Simulation summary

Compound & Symmetry & Theory & Formation energy [eV/atom] \\
\hline
rhombohedral strontium cobalt boride (SrCo12B6) & R-3m & r²SCAN & -0.17 \\